{"formula": "ordered Cd₀.₅Zn₀.₅Se₀.₅Te₀.₅", "sg": "#160", "case": "-0.8% (0001) biaxial strain", "xc": "PET-MAD-S 1.6 (machine-learned potential)", "remark": "without LO-TO splitting", "highest zone-center phonon frequency [cm⁻¹]": 204}